First-principles data

formula & space group & method & B0 [GPa] & lab value \\
\hline
Ti3MoGa2 & P-3m1, trigonal & DFT-PBEsol & 155 & - \\
SrHF3 & Pnma, orthorhombic & r²SCAN+rVV10 & 64 & - \\
B2 LuMg & Pm-3m & DFT (r2SCAN) & 48 & - \\
Sc2Hf3N4 & C2/m & DFT (r2SCAN) & 210 & - \\
Sr6ScGa(BO3)6 & R-3 & DFT (r2SCAN) & 97 & - \\
rocksalt LiH & - & DFT (r2SCAN) & 36 & bulk modulus 34.8 GPa (polycrystal, 298 K, isothermal, 7Li isotope, Born-Mayer fit, static compression) \\
Re4As6Se3 & R3m, rhombohedral & DFT (r2SCAN) & 106 & - \\
Ho5GaS4 & I4/m & DFT (r2SCAN) & 91 & - \\
SrMg2(AsO4)2 & R-3, rhombohedral & DFT (r2SCAN) & 71 & - \\
SrAuGa & Pnma, orthorhombic & DFT (r2SCAN) & 57 & - \\
CsZnBi & P4/nmm, tetragonal & r²SCAN+rVV10 & 19 & - \\
Zr8C4N3 & P4332, cubic & r²SCAN+rVV10 & 218 & - \\